DFT results

We ran transition-state theory on ωB97M-V//PBE0-D3(BJ) on the gas-phase reaction AlH3(NEtMe2) → AlH(NEtMe2) + H2 (remark: not checked against measurements) and found that its decadic logarithm of k∞ in s⁻¹ at a temperature of 200 °C is -17.2, its decadic logarithm of k∞ in s⁻¹ at a temperature of 300 °C is -11.9 and its decadic logarithm of k∞ in s⁻¹ at a temperature of 400 °C is -8.1.
When the reaction PH2* → PH* + H* (decomposition of an adsorbed fragment; the group's H moves to a surface Si atom that is three or more bonds from its site, and its P atom bonds to a surface Si atom that is bonded to its site) at neighbouring atoms of two dimers in one row (Si-PH2 and Si-H) on clean Si(001)-(2×1) apart from the reaction site (lateral cell area of 2.36 nm²) is calculated with r2SCAN+rVV10 (remark: the reference surface isn't in its lowest form), the zero-point vibrational energy correction to the barrier height is -0.10 eV.
When the V_Si defect in hexagonal Ti5Si3 (P6_3/mcm) is calculated with r2SCAN + dilute-defect thermodynamics (remark: this method missed its lab check on diffusion in compounds; uses lower magnetic states in which it wasn't relaxed), the apparent defect formation energy at 300 °C, stoichiometric composition is 2.14 eV, the apparent defect formation energy at 300 °C, 0.2 at.% excess Si is 3.75 eV and the apparent defect formation energy at 300 °C, 0.2 at.% excess Ti is 1.14 eV.
We ran PBEsol on cubic Rh (Fm-3m) (sheared along [11-2] on (111), cell otherwise free to relax) and found that its shear stress (true) at 15.6% applied shear strain is 13.9 GPa, its shear stress (true) at 17.5% applied shear strain is 13.7 GPa and its shear stress (true) at 21% applied shear strain is 11.7 GPa.
When O-site F in amorphous In-Zn mixed oxide ([In]:[Zn] = 1:2) (O site, originally CN = 4 with r(O–In) = 2.11, 2.13, 2.26, 2.32 Å) is calculated with r2SCAN (remark: a learned potential made the glass; not checked against measurements; one site in one model; the ion has left its site, so it's more like an interstitial near a neutral vacancy; includes a lasting rearrangement of the glass), the trap depth E_c − E_t (−/+) is -0.97 eV.
We ran ωB97M-V//r2SCAN+rVV10 on the reaction N-H* + Hf(NEtMe)4 → N-Hf(NEtMe)3* + HNEtMe (first ligand exchange) on NH2- and H-covered AlN(10-10), each outermost Al bearing one NH2 and each outermost N one H (lateral cell area of 0.93 nm²) (remark: not checked against measurements) and found that its adsorption energy before reaction (negative if bound) is -1.37 eV, its reaction energy ΔE, separated reactants → separated products is -0.80 eV, its energy change from the separated reactants to the separated products, at the energetically preferred site found is -1.18 eV, its reaction energy from separated reactants to adsorbed products, before desorption is -1.08 eV and its E_des (product) is 0.27 eV.
We ran r2SCAN on monoclinic (P21/c) HfO2 with Fe on 18.8% of the cation sites and compensating vacancies on 4.69% of the O sites (stress-free, one quasi-random Hf26Fe6O61 cell) (remark: not checked against measurements) and found that its computed band gap E_g (counting any defect levels) is 1.43 eV.
We ran r2SCAN on an O atom (bonded to 1 In and 3 Zn; 2.70 Å from the defect) at interstitial H (charge -1; as H on metal; nearest metals Zn at 1.7 Å, In at 1.9 Å, Zn at 2.6 Å, Zn at 3.4 Å and Ga at 3.4 Å) in non-crystalline InGaZnO4 (remark: such values missed their lab check; a learned potential made the glass; usually not the lowest form at this charge) and found that its nuclear quadrupole coupling constant C_Q of ¹⁷O is 1.49 MHz and its asymmetry parameter of the nuclear quadrupole interaction is 0.69.
We ran r2SCAN-D4//ωB97X-D3(BJ) on the complexed product pair [SiCl(CH2)(CH3)2···Si(OH)(OSiH3)3] from the reaction of SiCl(CH3)3 with Si(O)(OSiH3)3 in the gas phase (doublet; second reactant: a molecular model of a non-bridging oxygen, which is an Si-O radical; surface modeled: silica) (remark: not checked against measurements) and found that its enthalpy at 298 K with respect to the infinitely separated reactants is -109.4 kJ mol⁻¹.
We ran optB88-vdW//rev-vdW-DF2 on decomposition of surface-bound cyclo[CH(SiI2)CHCHCHCH] to surface cyclopentadienyl and surface SiI2 on TaSi2(10-12) terminated by Si (remark: the same calculation in rev-vdW-DF2 missed its lab check) and found that its reaction barrier measured from the adsorbed reactant is 1.15 eV.
We ran r2SCAN+rVV10 on a surface Hf atom (bonded to 6 O, and to O of the adsorbate; 1.8 Å below the adsorbate-free surface's top heavy atom; one of 2 alike) beside the adsorbed product of the step O-H* + SiPh(OMe)3 → O-SiPh(OMe)2* + MeOH on hydroxylated m-HfO2(-111) with terminal and bridging OH coverages of 2.3 and 2.3 nm⁻² (surface coverage 0.76 nm⁻²) (remark: the product may have lower forms) and found that its shortest Hf-O bond distance is 2.05 Å, its length of the longest hafnium–oxygen bond is 2.26 Å and its bond length between surface Hf and adsorbate O is 2.21 Å.
When a W atom (bonded to 2 O at 2.08 to 2.09 Å and 9 W at 2.70 to 3.23 Å; bonded to the added O; in the electrode's outer plane) at interstitial O (1.5 Å into the monoclinic HfO2(010) from the electrode's outer plane) in a stack of W(110)/m-HfO2(010)/W(110) (+5.6 O/nm²) is calculated with PBEsol ΔSCF on r2SCAN geometries (remark: atoms' shifts narrowly missed their lab check; one small model of the interface), the defect-induced shift in the W 4f binding energy of the same atom is 0.38 eV, the W 4f chemical shift due to initial-state effects, relative to the same atom in the defect-free system is 0.39 eV and the W 4f ΔBE, final-state part (with defect minus without, same atom) is -0.01 eV.
When an N atom (bonded to 2 H and N) of intact adsorbed N2H4 on Ru(0001), with a full layer of H in fcc hollows (coverage 0.99 per nm²) is calculated with r2SCAN+rVV10, the d(N–H) is 1.02 Å, the interatomic distance between bonded N atoms is 1.44 Å and the height relative to the topmost heavy atom of the surface before adsorption is 3.3 Å.
When Ru(chd)(CO)2 adsorbed on Al-terminated RuAl(100) (chd: 1,3-cyclohexadiene) is calculated with rev-vdW-DF2, the shortest adsorbate-to-substrate Ru–Al bond distance is 2.64 Å, the minimum Ru-Ru bond length between adsorbate and surface is 3.06 Å, the shortest adsorbate-to-substrate C–Al bond distance is 2.52 Å, the longest Ru–C bond in the adsorbed species is 2.46 Å, the maximum C–C bond distance in the adsorbate is 1.54 Å and the d(C–O) in the adsorbate is 1.18 Å.
We ran r2SCAN with half a core hole on an O atom (of a hydroxyl; neighbours In at 2.26 Å (which has 6 O), In at 2.28 Å (5 O), In at 2.33 Å (6 O); H at 0.980 Å; 0.98 Å from the defect) at interstitial H (charge +1; as a hydroxyl; nearest metals In at 2.7 Å, In at 2.7 Å, Ga at 2.8 Å, In at 2.8 Å and In at 2.9 Å) in non-crystalline In-Ga oxide of metal composition In:Ga = 1:1 (remark: such values missed their lab check; a learned potential made the glass; includes a lasting rearrangement of the glass) and found that its defect-induced shift of the same atom's O K-edge onset is 2.13 eV and its O K-edge absorption centroid shift relative to the same atom without the defect is 1.23 eV.
When interstitial B in zinc-blende ZnSe (F-43m) is calculated with HSE06 (remark: a lower state may be missing; this method missed its lab check), the maximum stable charge state, q_max is 3 e and the lowest stable charge state is -1 e.
We ran PBEsol on HSE06 geometries on the model's 2 Si atoms bonded to two N and two O in the amorphous SiO2 on the channel's upper face in a stack of HfO2/nitrided SiO2 on Si(001) (remark: atoms' shifts narrowly missed their lab check; one small model of the interface; the frozen core made Si's shifts 12% too large in test molecules; includes this model's interface dipole) and found that its mean initial-state Si 2p binding energy shift relative to the average in the Si interior is 0.40 eV, its min ΔE_B(Si 2p, initial state) relative to the Si interior mean is 0.06 eV and its initial-state Si 2p binding energy shift (maximum value, zero at the mean line inside the Si) is 0.74 eV.
We ran r2SCAN on r2SCAN+rVV10 geometries on a surface W atom (bonded to 10 W, and to N of the adsorbate; 0.1 Å above the adsorbate-free surface's top heavy atom) beside reacted SiMe3(NHSiMe3) (split into C5H16NSi2 (on W) and CH3 (on W)) on adsorbate-free W (110) facet (surface coverage 0.88 nm⁻²) (remark: other products may be lower) and found that its W Bader charge (ground state) is 0.26 e and its Bader charge of W with the core hole (hole charge included) is -0.34 e.
We ran r2SCAN+rVV10 on the reaction Hf-N + HF → Hf-F + H-N of one molecule with one Hf-N bond in glassy Hf2Si2O5N2 (at one 2 Å bond picked as typical, with the attacked Hf bonded to 5 O and 1 N, and the leaving N to 2 Si and 1 Hf at angles of 100° and 139° to the bond, before the molecule comes) (remark: a learned potential made the glass) and found that its Bader charge on Hf at the site of attack is 2.53 e and its atoms-in-molecules (AIM) net charge of the leaving nitrogen is -2.10 e.
We ran PBE0-D3(BJ)//ωB97X-D3(BJ) on the gas-phase dissociative ionization e⁻ + Ir(thd)(CO)2 → Ir(thd)(CO) + CO⁺ + 2 e⁻ (thd: 2,2,6,6-tetramethyl-3,5-heptanedionato) (remark: not checked against measurements) and found that its thermochemical threshold E_th(0 K) is 17.10 eV.
We ran HSE06 on r2SCAN+rVV10 geometries on wurtzite AlN with Sc on 16.7% of the cation sites ((0001) film at +2% biaxial strain, one quasi-random Al40Sc8N48 cell) (remark: this method missed its lab check) and found that its computed band gap E_g (counting any defect levels) is 4.76 eV.
When BH adsorbed on Mo(110) precovered with 23.2 B per nm² (1.12 nm² cell) is calculated with r2SCAN+rVV10//rev-vdW-DF2 (remark: the same calculation in rev-vdW-DF2 missed its lab check on clean surfaces), the formation energy referenced to gas-phase BH3 and H2 is -2.17 eV and the change in E_ads with respect to the pristine surface (positive = less strongly bound) is -0.37 eV.
We ran LDA on tetragonal (P42/nmc) Hf0.5Zr0.5O2 with Ca on 3.12% of the cation sites and compensating vacancies on 1.56% of the O sites (clamped to the polar phase's (001) plane at 0% biaxial strain, in its own lowest orientation, one quasi-random Zr16Hf15CaO63 cell) (remark: the same calculation in r2SCAN+rVV10 missed its lab check) and found that its total energy relative to the ferroelectric orthorhombic (Pca2_1) film is 31.9 meV per formula unit.
We ran r2SCAN+rVV10 on an La_Hf + V_O complex at the (100)-plane 180° domain wall in Pca2₁ orthorhombic Hf0.5Zr0.5O2 (tetragonal pattern flipped across the wall, polar layers lined up, alternating cation planes stacked along c, complex in the +1 charge state occupying (0, 0, 0) and (0.25, -0.25, 0.25) of the nonpolar parent structure, 3-coordinated oxygen site, one complex every 51 Å² of wall) (remark: not checked against measurements; the defect changes its form as the wall passes; the defect's form is only metastable; uncorrected for its images' field, which can attract the wall) and found that its abs(E_domain 1 − E_domain 2) of the defect is 0.009 eV.